Calculated properties

We ran r2SCAN+U on Mn₃TiSb₂(PO₄)₆ (P1) and found that its net moment is 0.1 μB/atom.